DFT results

* GaBNP, freestanding sheet: DFT-HSE06 electron affinity 3.70 eV